First-principles data

According to DFT (r2SCAN), WSi2 (I4/mmm, tetragonal) (C11b, tension ∥ [110], all other σij = 0) has a d(W–Si) of the most stretched bond at tensile strain ε = 0% of 2.610 angstrom, a d(W–Si) of the most stretched bond at tensile strain ε = 1% of 2.629 angstrom, a d(W–Si) of the most stretched bond at tensile strain ε = 2.5% of 2.657 angstrom, a d(W–Si) of the most stretched bond at tensile strain ε = 5% of 2.705 angstrom, a d(W–Si) of the most stretched bond at tensile strain ε = 7.5% of 2.754 angstrom and a d(W–Si) of the most stretched bond at tensile strain ε = 10% of 2.803 angstrom.